AsAuBa$_{2}$ [Fm$\bar{3}$m, no. 225] by r2SCAN → formation enthalpy -1.14 eV/atom
In$_{4}$Mo$_{5}$Nb$_{7}$O$_{24}$ [P2$_{1}$/m, no. 11] by r2SCAN → formation enthalpy -2.18 eV/atom
Li3CuS2 [P42/mcm] by HSE06 → formation enthalpy -1.17 eV/atom
C$_{2}$VZr [P6$_{3}$/mmc, no. 194] by r2SCAN → formation enthalpy -0.63 eV/atom
CdCu$_{2}$S$_{4}$Si [Pmn2$_{1}$, no. 31] by r2SCAN+rVV10 → formation enthalpy -0.64 eV/atom
AlBa$_{3}$FHNO$_{3}$ [Pnma, no. 62] by r2SCAN+rVV10 → formation enthalpy -2.65 eV/atom
B$_{4}$K$_{2}$Mg$_{5}$N$_{8}$ [C2/c, no. 15] by r2SCAN → formation enthalpy -0.98 eV/atom
Ti19N20 [Pmmm] by r2SCAN → formation enthalpy -1.87 eV/atom